Computed values

r2SCAN+rVV10 with HSE06 band edges gives a ZnSe2(110) (Pa-3)/CdSe(110) (F-43m) heterostructure, fit 3 a valence offset (film less substrate) of 0.572 eV and a conduction offset (film less substrate) of 0.835 eV. r2SCAN+rVV10 with HSE06 band edges gives I4/mmm Bi2O2Se(101) on I-42d MgGeP2(001) a valence offset (film less substrate) of -0.267 eV and a conduction offset (film less substrate) of -1.40 eV. r2SCAN+rVV10 with HSE06 band edges predicts that a KLaO2(0001) (R-3m)/NiBr2(0001) (R-3m) heterostructure has a valence offset (film less substrate) of 1.54 eV and a conduction offset (film less substrate) of 3.39 eV. r2SCAN+rVV10 with HSE06 band edges gives a TbPO4(100) (I41/amd)/InSe(0001) (R3m) heterostructure (remark: 4f levels left out) a valence offset (film less substrate) of -3.12 eV and a conduction offset (film less substrate) of 3.66 eV. r2SCAN+rVV10 with HSE06 band edges gives a SrHfO3(010) (Pnma)/Bi2OS2(001) (P4/nmm) heterostructure a valence offset (film less substrate) of -1.92 eV and a conduction offset (film less substrate) of 2.88 eV. r2SCAN+rVV10 with HSE06 band edges gives a SnF3(100) (Fm-3m)/TbNiSb(100) (F-43m) heterostructure (remark: 4f levels left out) a valence offset (film less substrate) of -3.27 eV and a conduction offset (film less substrate) of 0.253 eV. r2SCAN+rVV10 with HSE06 band edges predicts that Fm-3m GeTe(100) on P42/mnm SnO2(100) has a valence offset (film less substrate) of 3.79 eV and a conduction offset (film less substrate) of 1.21 eV. r2SCAN+rVV10 with HSE06 band edges predicts that a LaN(100) (Fm-3m)/Sr2ZnN2(001) (I4/mmm) heterostructure has a valence offset (film less substrate) of 0.146 eV and a conduction offset (film less substrate) of -0.833 eV. r2SCAN+rVV10 with HSE06 band edges gives P63/mmc MoS2(0001) on I41/a SrMoO4(001), fit 2 a valence offset (film less substrate) of 2.46 eV and a conduction offset (film less substrate) of -1.27 eV. r2SCAN+rVV10 with HSE06 band edges gives a K2Te(110) (Fm-3m)/BeS(110) (F-43m) heterostructure a valence offset (film less substrate) of 1.06 eV and a conduction offset (film less substrate) of -0.240 eV. r2SCAN+rVV10 with HSE06 band edges predicts that a GaP(110) (F-43m)/SrTiO3(110) (Pm-3m) heterostructure has a valence offset (film less substrate) of 3.10 eV and a conduction offset (film less substrate) of 1.98 eV. r2SCAN+rVV10 with HSE06 band edges predicts that P21/m Zn3Mo2O9(001) on I-42d CuInS2(101) has a valence offset (film less substrate) of -2.40 eV and a conduction offset (film less substrate) of 0.812 eV. r2SCAN+rVV10 with HSE06 band edges predicts that Fm-3m HoN(100) on P63/mmc LiNbO2(0001) (remark: 4f levels left out) has a valence offset (film less substrate) of -1.01 eV and a conduction offset (film less substrate) of -2.54 eV. r2SCAN+rVV10 with HSE06 band edges predicts that an AlAs(110) (F-43m)/Cu2CdGeSe4(001) (I-42m) heterostructure, fit 2 has a valence offset (film less substrate) of -0.549 eV and a conduction offset (film less substrate) of 0.604 eV. r2SCAN+rVV10 with HSE06 band edges predicts that an OsSi(110) (P213)/GaP(110) (F-43m) heterostructure has a valence offset (film less substrate) of 1.07 eV and a conduction offset (film less substrate) of -0.349 eV. r2SCAN+rVV10 with HSE06 band edges gives Fm-3m BaO(100) on F-43m CdSe(100) a valence offset (film less substrate) of -0.641 eV and a conduction offset (film less substrate) of 1.20 eV.